Calculated properties

When Si4GeC3 (P3m1) is calculated with PET-MAD-S 1.6 (machine-learned potential) (remark: doubtful: the cell and its end members may not have kept one structure), the E_mix (ref. SiC and SiGe, both P63mc) is 291.0 meV per atom.

We ran DFT (PBEsol) on Si4Ge3C (P3m1) (remark: doubtful: the cell and its end members may not have kept one structure) and found that its E_mix (ref. SiC and SiGe, both P63mc) is 327.0 meV per atom.

We ran rSCAN on Si2GeC (P3m1) (remark: doubtful: it includes the strain energy of another functional's geometry) and found that its E_mix (ref. SiC and SiGe, both P63mc) is 530.3 meV per atom.